formula  symmetry  theory  magnetic moment [μ_B/atom]
Hf9Pb4C6  P-3m1  r2SCAN+rVV10  0.0
Li2TiF6 (lithium hexafluorotitanate)  P-31m, no. 162  r2SCAN+rVV10  0.0
PbLa2F2  P-3m1, no. 164  r2SCAN  0.0
Y5Pd2Sb  I4/mcm, no. 140  r2SCAN  0.0